Calculated properties

r2SCAN+rVV10 run on dimer-reconstructed Si(100)-(2×1) surface with each dimer atom capped by one H, etch step (*O)(*Si)(*SiH)SiF + HF(g) + H2O(g) → (*O)(*Si)SiF2 + *SiH2 + H2O(g) (HF breaking the Si-Si dimer bond, with H2O as the proton's relay; O inserted in one of its back bonds), A = 1.18 nm² per surface cell (remark: not checked against measurements) finished: ΔEco-ads of the two molecules prior to reaction (negative means binding) = -0.95 eV, energy of the separated products relative to the separated reactants = -1.94 eV, energy of the adsorbed products relative to the separated reactants, before desorption = -2.17 eV, desorption energy of the volatile product = 0.24 eV
r2SCAN+rVV10 run on a-SiO2 with 4.1 OH/nm², etch step (*O)3Si(OH) + HF(g) + NH3(g) → (*O)3SiF + H2O(g) + NH3(g) (HF replacing OH, with NH3 as the proton's relay), starting geometry around one Si atom: Si-O bonds of 1.59, 1.61, 1.64 and 1.65 Å, in a cell of 1.45 nm² (remark: not checked against measurements; one patch of a glass that a learned potential made; one site of one small amorphous model; the surface is metastable, as it has a lower form) finished: ΔEco-ads of the two molecules prior to reaction (negative means binding) = -1.83 eV, energy of the separated products relative to the separated reactants = -0.34 eV, energy of the adsorbed products relative to the separated reactants, before desorption = -1.64 eV, combined desorption energy of the two gas-phase products = 1.30 eV
r2SCAN+rVV10 run on NH2/NH-terminated β-Si3N4(0001) (6.0 NH2/nm², 6.0 NH/nm²), etch step (*N)2(*NH)Ge(NH2) + HF(g) + H2O(g) → (*N)2(*NH)GeF + H2O(g) + NH3(g) (HF replacing NH2, with H2O as the proton's relay; Ge in place of the reacting Si atom), 1.50 nm² slab model (remark: not checked against measurements) finished: pre-reaction coadsorption energy of the two molecules (negative values indicate binding) = -1.40 eV, E_rxn (non-interacting products minus non-interacting reactants) = -0.65 eV, reaction energy ΔEr (free reactants to adsorbed products, desorption excluded) = -1.45 eV, E_des (both gaseous products together) = 0.80 eV